gas-phase dissociative electron attachment e⁻ + Hf(NMe2)4 → Hf(NMe2)3 + NMe2⁻
functional: ωB97M-V//ωB97X-D3(BJ)
remark: not checked against measurements
thermochemical threshold energy at 0 K: 3.69 eV